According to DFT-r2SCAN, a neutral vacancy on the Mg sublattice (VMg) in Mg6SeS5 (C2/m) (Mg-rich limit) has an E_form of 5.5 eV. According to r2SCAN+U, MnZrO3 (R-3) has an E_f of -3.1 eV per atom. According to DFT-r2SCAN, the (110) surface of Pd17Se15 (Pm-3m) has a ΔE_C* (r2SCAN) of 3.217 eV, a ΔE_CH3* (r2SCAN) of 0.37 eV and a ΔE(C*) − ΔE(CH3*) computed with r2SCAN of 2.85 eV. According to r2SCAN+rVV10, In31RuTe16S32 (Cm) has a modulus of elasticity in shear of 13 GPa and an E of 32 GPa.